| Compound | Symmetry | Case | Theory | Remark | Magnetic moment [μB/atom] |
|---|---|---|---|---|---|
| BiAlV | P3_112 | - | PBE | - | 0.24 |
| MoFeAs2 | Pmn2_1 | - | r²SCAN | - | 0.56 |
| MnCl3 | P3_212 | - | r2SCAN+rVV10 | not the ground state | 1.00 |
| Co3Al | Pm-3m | (111) surface, 4.1 Å film | RPBE | - | 1.09 |
| ZrTiFe2H2 | Amm2 | (010) surface, 6.0 Å film | PBE | - | 0.25 |
| NiCo3H4 | Pm-3m | - | r²SCAN | - | 0.57 |
| NdB6 | Pm-3m | (110) surface, 8.7 Å film | PBEsol | - | 0.48 |
| Mn2SiGe | P21 | (100) surface, 4.6 Å film | PBEsol | - | 1.12 |
| MnBi | P63/mmc | (11-20) surface, 4.1 Å film | LDA | - | 1.49 |
| CdInEuSb2 | P3m1 | - | PBEsol | - | 1.38 |
| NbVO4 | Imm2 | (1 0 0) face, 6.0 Å thick | r2SCAN+rVV10 | - | 0.33 |
| 1T-VTe2 | P-3m1 | sheet, 1 layer | rev-vdW-DF2 | - | 0.24 |
| Ni | Fm-3m | (001) surface, 8.8 Å film | PBEsol | - | 0.68 |
| PtCrTe2 | P-3m1 | (11-20) face, 4.2 Å thick | PBEsol | - | 0.61 |
| NiFe5 | Cmmm | (0 1 0) face, 5.9 Å thick | PBEsol | - | 2.27 |
| NiFe2Ru | P4/mmm | - | PBEsol | - | 1.28 |
| NiCo2Ir | Pmmm | (1 1 0) face, 6.3 Å thick | PW91 | not the ground state | 1.22 |
| Pd6CoNi | P4/mmm | - | r²SCAN | - | 0.61 |
| Pb2Sn2PdFe | C2 | - | PBE | - | 0.31 |
| Bi2MnS4 | R-3m | - | rev-vdW-DF2 | - | 0.71 |
| HfVSe4 | P2/m | sheet, 2 layers | PBE+D3(BJ) | - | 0.19 |
| MnTiI6 | R3 | sheet, 2 layers | rev-vdW-DF2 | - | 0.62 |
| PtFe3 | - | slab model of the (111) surface, ~9 Å thick | PBE | - | 2.20 |
| corundum V2O3 | R-3c | - | PBE | - | 0.45 |